compound, symmetry, case, theory, result
LaAuAsH, P3m1, -, r2SCAN meta-GGA, unit cell dimension a 4.370 Å; lattice parameter c 4.558 Å
CaPd4Al6, P-6m2, "Pt substituting for Pd (9-fold site), 1 in 12", r2SCAN meta-GGA, unit cell dimension a 7.224 Å; lattice parameter c 4.083 Å; average distance from the impurity site to the 9 nearest atoms 2.584 Å; atomic volume change ΔΩ/Ω0 0.027 %
Ca2Cu3InGa4, P-4m2, "germanium on the indium site, on 1 of 4 sublattice sites", r2SCAN meta-GGA, unit cell dimension a 4.154 Å; lattice parameter c 10.68 Å; average distance from the impurity site to the 8 nearest atoms 2.753 Å; atomic volume change ΔΩ/Ω0 -1.169 %
Cs2ZrO3, Cmcm, "Ti substituting for Zr, 1 in 6", r2SCAN meta-GGA, unit cell dimension a 11.31 Å; lattice constant b 7.723 Å; lattice parameter c 5.888 Å; average distance from the impurity site to the 5 nearest atoms 1.937 Å; atomic volume change ΔΩ/Ω0 -1.488 %
La2MoO5, I4/m, "niobium on the molybdenum site, on 1 of 4 sublattice sites", r2SCAN meta-GGA, unit cell dimension a 8.948 Å; lattice parameter c 6.113 Å; average distance from the impurity site to the 4 nearest atoms 1.941 Å; atomic volume change ΔΩ/Ω0 0.616 %
Ba2HgO2Br2, C2/m, "tellurium on the bromine site, on 1 of 8 sublattice sites", HSE06 hybrid DFT, unit cell dimension a 12.22 Å; lattice constant b 4.339 Å; lattice parameter c 8.380 Å; average distance from the impurity site to the 18 nearest atoms 3.892 Å; atomic volume change ΔΩ/Ω0 1.500 %
NaYCo4O8, F-43m, "Pt substituting for Co, 1 in 8", DFT (PBEsol), unit cell dimension a 8.421 Å; average distance from the impurity site to the 6 nearest atoms 2.069 Å; atomic volume change ΔΩ/Ω0 3.195 %
Sn5GeSi4, Cm, "arsenic on the silicon site (next to 4 Sn), on 1 of 12 sublattice sites", r2SCAN meta-GGA, unit cell dimension a 7.398 Å; lattice constant b 21.32 Å; lattice parameter c 4.281 Å; average distance from the impurity site to the 4 nearest atoms 2.708 Å; atomic volume change ΔΩ/Ω0 1.353 %
MgCdZn2O4, I-4, "copper on the cadmium site, on 1 of 5 sublattice sites", r2SCAN meta-GGA, unit cell dimension a 4.705 Å; lattice parameter c 9.070 Å; average distance from the impurity site to the 4 nearest atoms 1.982 Å; atomic volume change ΔΩ/Ω0 -1.870 %
Sn5Ge4Si3, Cm, -, r2SCAN meta-GGA, unit cell dimension a 15.75 Å; lattice constant b 4.212 Å; lattice parameter c 10.13 Å
AgCd2GaTe4, I-42m, "germanium on the gallium site, on 1 of 4 sublattice sites", r2SCAN meta-GGA, unit cell dimension a 6.482 Å; lattice parameter c 12.65 Å; average distance from the impurity site to the 4 nearest atoms 2.746 Å; atomic volume change ΔΩ/Ω0 0.857 %
SrCaPtAl, R3m, -, r2SCAN meta-GGA, unit cell dimension a 4.302 Å; lattice parameter c 23.73 Å
LaCu2P2, P-3m1, -, r2SCAN meta-GGA, unit cell dimension a 3.976 Å; lattice parameter c 6.727 Å; mass density 5.913 g/cc; mean distance to the closest neighbouring atom 2.469 Å; minimum interatomic distance 2.343 Å
CaScNi2Al4, Amm2, "yttrium on the calcium site, on 1 of 4 sublattice sites", r2SCAN meta-GGA, unit cell dimension a 6.858 Å; lattice constant b 4.017 Å; lattice parameter c 9.805 Å; average distance from the impurity site to the 13 nearest atoms 3.075 Å; atomic volume change ΔΩ/Ω0 -0.314 %
Nb3Co3GeSi2, P-6, -, DFT (PBEsol), unit cell dimension a 6.165 Å; lattice parameter c 3.643 Å
TiNb2N3, P-6m2, -, r2SCAN meta-GGA, unit cell dimension a 2.936 Å; lattice parameter c 8.425 Å
Ru5Ni, R32, "Cu substituting for Ni, 1 in 4", r2SCAN meta-GGA, unit cell dimension a 4.617 Å; lattice parameter c 12.77 Å; average distance from the impurity site to the 12 nearest atoms 2.657 Å; atomic volume change ΔΩ/Ω0 0.356 %
Sn4S5SeTe2, Pm, "As substituting for S (site 5 of 5), 1 in 10", r²SCAN+D3(BJ), unit cell dimension a 6.529 Å; lattice constant b 3.772 Å; lattice parameter c 12.57 Å; average distance from the impurity site to the 3 nearest atoms 2.651 Å; atomic volume change ΔΩ/Ω0 0.618 %
In2Al2NP3, P3m1, -, r2SCAN meta-GGA, unit cell dimension a 3.857 Å; lattice parameter c 12.71 Å; mass density 3.962 g/cc; mean distance to the closest neighbouring atom 2.305 Å; minimum interatomic distance 2.169 Å
ZrRu17, P-6m2, widely separated impurity pair, r2SCAN meta-GGA, unit cell dimension a 8.196 Å; lattice parameter c 8.599 Å; shortest Zr···Zr pair distance d_min 4.299 Å
CsMg4Bi3, P4/mmm, -, r2SCAN meta-GGA, unit cell dimension a 4.823 Å; lattice parameter c 11.68 Å
CuCo2As2O8, P-1, "germanium on the arsenic site, on 1 of 8 sublattice sites", r2SCAN meta-GGA, unit cell dimension a 5.064 Å; lattice constant b 5.291 Å; lattice parameter c 6.639 Å; average distance from the impurity site to the 4 nearest atoms 1.757 Å; atomic volume change ΔΩ/Ω0 -0.510 %
Zr6C5, C2/m, -, r2SCAN meta-GGA, unit cell dimension a 5.787 Å; lattice constant b 10.00 Å; lattice parameter c 5.786 Å; mass density 6.394 g/cc; mean distance to the closest neighbouring atom 2.272 Å; lattice parameter β (conventional cell) 109.6 degrees
Nb2Fe3Co, R-3m, "nickel on the cobalt site, on 1 of 4 sublattice sites", r2SCAN meta-GGA, unit cell dimension a 4.876 Å; lattice parameter c 11.88 Å; average distance from the impurity site to the 6 nearest atoms 2.448 Å; atomic volume change ΔΩ/Ω0 -0.292 %